Within r2SCAN, Ru11Pt (Pmm2) is found to have a largest Pt–ligand distance in the first coordination shell of 2.715 Å.
Within PBEsol, PtNiSi2 (P21) (under biaxial strain of +1% in the (001) plane) is found to have a largest Pt–ligand distance in the first coordination shell of 2.867 Å and a perpendicular strain ε⊥ along the (001) normal of -1.339 %.